Calculated properties

* Ti₄GaAl₃ (space group Pmmm), +0.5% biaxial strain parallel to (010): MACE-MPA-0 (machine-learned potential) volume 16.1 Å³ per atom
* V₂Co₃Cu₃ (space group C2/m), -1.5% [001] uniaxial strain: DFT (PBE) volume 11.5 Å³ per atom